First-principles data

theta-alumina, N_O–F_O pair, charge -1, spin 1/2, on the O site with 3 Al at a mean 1.83 Å and the O site with 4 Al at a mean 1.93 Å, about C1 symmetry, nucleus: O with 3 Al at 1.78 to 1.88 Å, 3.4 Å from the atom with the most spin
functional: DD-PBE0 on HSE06 geometries
remark: this charge is never the stable one
isotropic ¹⁷O hyperfine coupling a: -95.3 MHz
axial ¹⁷O hyperfine coupling b (A∥ = a + 2b): -5.98 MHz
quadrupole coupling eQVzz/h of ¹⁷O: 3.12 MHz
net spin on the atom (in its Voronoi cell): 0.064 electrons

m-hafnium oxide, Y_Hf–Al_Hf pair, charge -1, spin 1/2, about C1 symmetry, nucleus: O with 3 Hf at 2.04 to 2.13 Å, 4.9 Å from the atom with the most spin
functional: DD-PBE0 on HSE06 geometries
remark: this charge is never the stable one
isotropic ¹⁷O hyperfine coupling a: -2.95 MHz
axial ¹⁷O hyperfine coupling b (A∥ = a + 2b): -2.53 MHz
net spin on the atom (in its Voronoi cell): 0.014 electrons

HZO (Pc), Y_Zr–C_O pair, polar orthorhombic phase, Hf and Zr in alternate (001) planes, charge +2, spin 1/2, on the O site with 2 Hf and 2 Zr at a mean 2.19 Å, about C1 symmetry, nucleus: O with 1 C at 1.38 Å, 2 Zr at 2.16 to 2.50 Å and 1 Hf at 2.30 Å, 1.38 Å from the atom with the most spin
functional: PBEsol on HSE06 geometries
isotropic ¹⁷O hyperfine coupling a: -3.67 MHz
axial ¹⁷O hyperfine coupling b (A∥ = a + 2b): -15.1 MHz
quadrupole coupling eQVzz/h of ¹⁷O: -6.06 MHz
net spin on the atom (in its Voronoi cell): 0.095 electrons

anatase titanium dioxide (I4_1/amd), vanadium dopant on a Ti site, charge +2, spin 1/2, about C1 symmetry, nucleus: O with 3 Ti at 1.91 to 2.00 Å, 2.72 Å from the atom with the most spin, mean of 2 alike
functional: DD-PBE0 on HSE06 geometries
remark: a lower, rearranged state exists
isotropic ¹⁷O hyperfine coupling a: -8.08 MHz
axial ¹⁷O hyperfine coupling b (A∥ = a + 2b): -7.15 MHz
net spin on the atom (in its Voronoi cell): 0.042 electrons